crystal, system, theory, remark, quadrupole coupling C_Q of ¹⁷O [MHz]
"InGaZnO4 (amorphous, low density, 5.24 g/cm³)", "O atom (bonded to 2 In, 1 Ga and 1 Zn; 3.83 Å from the defect) at an O vacancy (charge +2; the missing O was bonded to 1 In, 1 Ga and 1 Zn; nearest metals In at 2.6 Å, Zn at 2.9 Å and Zn at 3.4 Å)", LAK on r2SCAN geometries, such values missed their lab check; a learned potential made the glass; includes a lasting rearrangement of the glass, 5.13